Q: What does optB88-vdW give for Ti₂VB₆ (P6/mmm)?
A: The density of states within about 0.2 eV of the Fermi energy is 0.279 states/eV per atom.

Task: estimate the DFT-PBEsol result for InGa₅ScN₇ (R3m).
Answer: bulk modulus B_0 169 GPa

Task: estimate the HSE06+D3(BJ) result for Zr₂SSeTe₂ (P3m1) (at 1.5 GPa) (remark: without LO-TO splitting).
Answer: highest-frequency Γ mode without LO–TO splitting 312 cm^-1

Q: What does optB88-vdW give for SrPdSb (P6₃/mmc)?
A: The mean atomic volume is 27 A^3/atom.

Task: estimate the DFT-PBEsol result for AuInSb (P3m1).
Answer: electrical resistivity at 300 K 22 μΩ·cm

Task: estimate the DFT-HSE06 result for Rb₂AgRhH₆ (P3̄m1).
Answer: mean atomic volume 17 A^3/atom

Q: What does DFT-PBEsol give for Ti₅Mo₃ (Cmmm)?
A: The density of states within about 0.2 eV of the Fermi energy is 1.315 states/eV per atom, the Voigt–Reuss–Hill shear modulus is 39.58 GPa, the isotropic Young's modulus in the Voigt–Reuss–Hill (VRH) scheme is 109.8 GPa, the VRH Poisson's ratio is 0.387, the v_L (polycrystal) is 5.539 km/s and the polycrystalline transverse sound velocity is 2.381 km/s.

Q: What does DFT-PBEsol give for ScTiFe₄ (F4̄3m) (remark: doubtful)?
A: The frequency of the lowest Γ-point optical mode (negative values denote imaginary frequencies) is 191.4 cm^-1.